Calculated properties

Ta2N in #162 by DFT-r2SCAN => mean Bader charge of N -1.85 e